Simulation summary

r²SCAN predicts that CrB-type YSi (space group Cmcm) (-1.6% uniaxial strain along [100]) has a density of states within about 0.2 eV of the Fermi level of 0.494 states/eV per atom, a mean Fermi velocity of 4.646 10⁵ m/s, an energy relative to the unstrained cell of 2.674 meV/atom and a uniaxial stress, positive in tension of -2.399 GPa.
MS2 gives orthorhombic AgRhMoW (space group No. 47) a density of states within about 0.2 eV of the Fermi level of 0.895 states/eV per atom and a mean Fermi velocity of 3.429 10⁵ m/s.
r²SCAN predicts that tetragonal Bi₂CdSiN₄ (space group No. 121) (under 10 GPa pressure) has a density of states within about 0.2 eV of the Fermi level of 0.075 states/eV per atom.
GGA-PBEsol predicts that trigonal CuAu₂Pt₃ (space group No. 164) (ε_[1-100] = -1%, uniaxial) has a density of states within about 0.2 eV of the Fermi level of 0.539 states/eV per atom, an energy relative to the unstrained cell of 1.104 meV/atom and a uniaxial stress, positive in tension of -2.442 GPa.
vdW-DF2 predicts that tetragonal SnMgAu₂Sr (space group No. 119) (with the lattice vectors of SrAu₂ZnSn) (remark: doubtful: it relaxed to a cell whose proportions differ from the given one's by over 8%) has a density of states within about 0.2 eV of the Fermi level of 0.594 states/eV per atom.
LDA predicts that orthorhombic NiCo₃V₂ (space group No. 65) has a density of states within about 0.2 eV of the Fermi level of 1.158 states/eV per atom.
r²SCAN predicts that CaIrRuSn2 (space group I-4m2) has a density of states within about 0.2 eV of the Fermi level of 0.513 states/eV per atom.
TM predicts that orthorhombic BiSr₂Sb₂ (space group No. 71) (with the lattice vectors of Ba₂BiSb₂) has a density of states within about 0.2 eV of the Fermi level of 0.435 states/eV per atom.
HISS+SOC predicts that L12 Al₃Mg has a density of states within about 0.2 eV of the Fermi level of 0.263 states/eV per atom.
GGA-PBEsol gives tetragonal CuAgHf (space group No. 129) a density of states within about 0.2 eV of the Fermi level of 0.522 states/eV per atom, an elastic constant C11 of 144.7 GPa, an elastic constant C12 of 155.2 GPa, an elastic constant C13 of 120.8 GPa, an elastic constant C33 of 207.0 GPa and an elastic constant C44 of 53.65 GPa.
r²SCAN predicts that ZrNiCuAl (space group P63mc) has a density of states within about 0.2 eV of the Fermi level of 0.558 states/eV per atom.
TM predicts that hexagonal Ag₃CuTi₂ (space group No. 187) has a density of states within about 0.2 eV of the Fermi level of 0.752 states/eV per atom.